Simulation summary

Compound	Space group	Method	Efficiency of a flat lens's zone at 633 nm [%]
Ca2Bi10O17	P1	Meep, on r2SCAN+rVV10 with the gap of HSE06	50.8